Simulation summary

Task: estimate the r2SCAN result for the (02-21) surface of Ba3Pd2 in R-3.
Answer: WF 2.15 eV

Q: What does HSE06 give for BaLaMgTaO6 in R3?
A: The calculated minimum direct band gap is 5.86 eV, the calculated band gap in the presence of spin-orbit coupling is 5.79 eV, the calculated density is 7.29 g/cm3 and the signed distance to the hull of all other phases (positive above) is 29 meV atom⁻¹.

Task: estimate the r²SCAN+rVV10 result for Li2BeMo2Si3N8 in P6_3/mmc, hexagonal.
Answer: E_form -1.20 eV/atom

Task: estimate the r²SCAN+U result for KBa23Co7O36(NO4) in C2, monoclinic.
Answer: volume 17.1 Å^3/atom

Task: estimate the HSE06+D3 result for ordered Ga0.5Al0.5Te in P6_3mc, hexagonal.
Answer: total magnetic moment per atom 0.00 μB/atom

Q: What does r²SCAN+rVV10 give for the (100) surface of SrAgCuSiSe4 in I-4?
A: The surface formation energy is 0.44 J m-2.

Q: What does r2SCAN give for a (111)-oriented surface of TaPd9In2 in P4/mmm, tetragonal?
A: The surface formation energy is 1.75 J m-2.

Task: estimate the HSE06 result for CuMg2InSe4 in Cm, monoclinic.
Answer: calculated band gap 1.03 eV

Q: What does HSE06 give for Pb2HfO4 in Aea2, orthorhombic?
A: The calculated minimum direct band gap is 3.26 eV.

Task: estimate the PBEsol result for Ta3Sb5O16 in P-1, triclinic.
Answer: compression modulus 104 GPa

Q: What does r²SCAN+rVV10 give for Cs6Pb5InBr18 in P1?
A: The volume is 38.9 Å^3/atom.

Task: estimate the r2SCAN result for InPaO4 in P2/c, monoclinic.
Answer: E_form -3.02 eV/atom

Q: What does r2SCAN give for Mn2Al in I4/mmm, tetragonal?
A: The rms Fermi velocity is 3.30 10⁵ m/s, the ωp,a is 2.82 eV, the plasma frequency along the b axis is 2.82 eV and the ωp,c is 5.84 eV.

Q: What does r²SCAN+rVV10 give for ScIrO4 in P2_1/c, monoclinic?
A: The largest local moment is 0.67 μB, the volume magnetization μ0M is 0.00 T and the energy advantage of parallel spin alignment over the best alternative arrangement is -45 meV per magnetic atom.

Q: What does r2SCAN give for BiSc3Ti5O16 in C2/m?
A: The volume is 12.5 Å^3/atom.

Task: estimate the a learned potential, on slabs that it relaxed and DFT didn't result for In2Ti3Cl8 in R3m, rhombohedral.
Answer: area-weighted surface energy of the Wulff shape (MLIP-relaxed slabs, no DFT relaxation) 0.23 J m-2, area fraction of the dominant facet family in the Wulff shape (MLIP-relaxed slabs, no DFT relaxation) 52 %, equilibrium crystal shape (ECS) flatness (slabs relaxed by ML potential, not DFT) 2.11, elongation of the equilibrium crystal shape from slabs relaxed with a machine-learned potential rather than DFT 1 and sphericity of the equilibrium crystal shape from slabs relaxed with a machine-learning potential rather than DFT 0.78